DFT results

With HSE06 on r2SCAN geometries, we obtain for a Zn atom (bonded to 4 O; 3.29 Å from the defect) at an O vacancy holding two H (charge +2; as one H on metal and a hydroxyl; the missing O was bonded to 3 In and 1 Zn; nearest metals In at 2.0 Å, Zn at 2.1 Å, In at 2.3 Å, In at 2.7 Å and Ga at 3.1 Å) in amorphous InGaZnO_x (In/Ga/Zn molar ratio 4/2/3) (remark: such values missed their lab check; a learned potential made the glass) a C_Q (e²qQ/h) of ⁶⁷Zn of 12.1 MHz.